First-principles data

When Sn2Si8GeC (No. 8) is calculated with SCAN (remark: doubtful: it includes the strain energy of another functional's geometry), the E_f is 0.2 eV/atom.